Simulation summary

Task: estimate the GGA-PBEsol result for the (110) surface of Y5Pd4Ga in P4/mmm (9.8 Å film).
Answer: density of states N(E) averaged over approximately E_F ± 0.2 eV 0.624 states/eV per atom